DFT results

DFT-PBEsol predicts that a (0001) film of Fe (about 10 Å thick, with Ni for the outermost Fe) (remark: doubtful) has an average DOS within approximately ±0.2 eV of the Fermi level of 1.458 states/eV per atom, a spin polarisation in the vicinity of the Fermi level of -22.48 % and a maximum atom-resolved spin moment of 1.145 μB.

r2SCAN+D3(BJ) predicts that monoclinic ordered Sn0.75Ge0.25Se2 (P2/m, No. 10) has a formation energy from the elements of -0.36 eV per atom.

DFT-r2SCAN gives B_C (site 2 of 4) in monoclinic ordered Ta1.5Nb0.5C (P2/m, No. 10) (x_B = 25%) a cell length a of 5.420 Å, a length of lattice vector b of 3.131 Å, a lattice constant c of 9.968 Å, an avg. dopant–NN distance (6 neighbors) of 2.227 Å and a lattice volume change on a per-atom basis of 1.395 %.

DFT-PBEsol predicts that neutral V_Hf in a sheet of ordered Hf0.5Zr0.5NCl (relative to the pure elements, supercell of 24 atoms) has an energy of formation of 12.41 eV.